Simulation summary

Within LAK on r2SCAN geometries, a Ga atom (neighbours O at 1.81, 1.88, 1.90 and 1.90 Å; nearest metal Ga at 3.08 Å; 2.2 Å from the defect) at interstitial H (charge 0; as H on metal; nearest metals Zn at 1.7 Å, Ga at 2.2 Å, Ga at 2.7 Å, In at 2.9 Å and Zn at 3.2 Å) in amorphous InGaZnO4 (cooled at 3 K/ps) (remark: a learned potential made the glass; this form is never the stable one in HSE06) is found to have a net s spin on the atom (in its PAW sphere) of -0.004 electrons, a net p spin on the atom (in its PAW sphere) of -0.006 electrons and a net d spin on the atom (in its PAW sphere) of 0.002 electrons.